Simulation summary

crystal	symmetry	system	theory	result
orthorhombic potassium zinc orthophosphate	Pna2_1, #33	n-type carriers	r²SCAN+SOC	peak relaxation-time-normalized power factor at 300 K 3.0 ×10¹⁰ W/(m K² s); peak relaxation-time-normalized power factor at 600 K 8.1 ×10¹⁰ W/(m K² s); peak relaxation-time-normalized power factor at 900 K 15 ×10¹⁰ W/(m K² s)
monoclinic barium titanium oxide	C2/c, #15	-	r²SCAN	mean Ba on-site force constant 111 N/m; mean Ti on-site force constant 429 N/m; mean O on-site force constant 182 N/m